Computed values

W2ReS6, sheet / rSCAN / near-Fermi-level density of states (DOS, window half-width ≈ 0.2 eV) 0.469 states/eV per atom
ordered Hf$_{0.25}$Zr$_{0.75}$S$_2$ [No. 121] / PET-MAD-S 1.6 (machine-learned potential) / average volume per atom 21.1 A^3/atom
Ba$_3$ZrHf$_2$O$_9$ [No. 123], +1% biaxial strain in the (001) plane, other dimensions held / DFT-PBEsol / static dielectric constant ε$_0$ 57.9
Ca$_4$CrRe$_2$O$_{12}$ [No. 166] / DFT-r2SCAN / largest single-site spin moment (m$_{max}$) 2.570 μ_B
HgIn$_2$Te$_4$ [No. 42] / DFT-r2SCAN / density ρ 6.191 g/cm3 / average nearest-neighbor distance ⟨d$_{NN}$⟩ 2.828 angstrom; vs expt.: HgIn2Te4 (phase not stated): density = 6.3 g/cm³
tetragonal PbTiO$_3$, -1.6% biaxial strain in the (001) plane / HSE03 / calculated band gap E$_g$ 2.69 eV
Ba$_2$TiSnO$_6$ [No. 123] / HSE03 / calculated band gap E$_g$ 3.74 eV
TaPtSe$_2$Te$_2$ [No. 156] / DFT (LDA) / near-Fermi-level density of states (DOS, window half-width ≈ 0.2 eV) 0.498 states/eV per atom